non-crystalline Ga-Zn oxide of metal composition Ga:Zn = 1:2, Zn atom (with a share of the trapped electrons; neighbours O at 1.96, 2.04 and 2.10 Å; nearest metal Ga at 2.44 Å; 3.69 Å from the defect) at interstitial H (charge -1; as a hydroxyl; nearest metals Ga at 2.4 Å, Zn at 2.5 Å, Zn at 2.5 Å, Zn at 2.7 Å and Zn at 2.7 Å)
functional: r2SCAN
remark: not checked against measurements; a learned potential made the glass; metals trap two of the electrons, and in HSE06 such forms are almost never as stable as charge +1; includes a lasting rearrangement of the glass; without the cell's charged background, about 0.2 eV higher per unit of positive charge; with the core hole its sign may differ
initial-state Zn 1s binding energy relative to the average for zinc in the defect-free film: 0.79 eV
Zn 1s BE shift (initial state only, same atom, defective minus pristine): 1.01 eV

non-crystalline In–Ga–Zn oxide with [In]:[Ga]:[Zn] = 1:3:6, Zn atom (bonded to 4 O; 2.77 Å from the defect) at interstitial H (charge +1; as a hydroxyl; nearest metals Zn at 2.2 Å, Zn at 2.4 Å, Ga at 2.4 Å, In at 2.7 Å and Zn at 2.8 Å)
functional: r2SCAN
remark: not checked against measurements; a learned potential made the glass; without the cell's charged background, about 0.2 eV higher per unit of positive charge; with the core hole its sign may differ
initial-state Zn 1s binding energy relative to the average for zinc in the defect-free film: -0.29 eV
Zn 1s BE shift (initial state only, same atom, defective minus pristine): 0.01 eV

non-crystalline Ga-Zn oxide of metal composition Ga:Zn = 1:5, Zn atom (bonded to 3 O; to 4 O without the defect; 2.11 Å from the defect) at an O vacancy (charge 0; the missing O was bonded to 2 Ga and 1 Zn; nearest metals Ga at 1.5 Å, Ga at 1.5 Å, Zn at 2.1 Å, Zn at 3.0 Å and Zn at 3.4 Å)
functional: r2SCAN
remark: not checked against measurements; a learned potential made the glass; with the core hole its sign may differ
initial-state Zn 1s binding energy relative to the average for zinc in the defect-free film: 1.05 eV
Zn 1s BE shift (initial state only, same atom, defective minus pristine): 0.85 eV

non-crystalline In-Zn oxide of metal composition In:Zn = 2:1, Zn atom (bonded to 4 O; 3.99 Å from the defect) at an O vacancy (charge 0; the missing O was bonded to 2 In and 1 Zn; nearest metals In at 1.5 Å, In at 1.9 Å, Zn at 2.1 Å, Zn at 3.6 Å and In at 3.6 Å)
functional: r2SCAN
remark: not checked against measurements; a learned potential made the glass; includes a lasting rearrangement of the glass; with the core hole its sign may differ
initial-state Zn 1s binding energy relative to the average for zinc in the defect-free film: 0.10 eV
Zn 1s BE shift (initial state only, same atom, defective minus pristine): 0.02 eV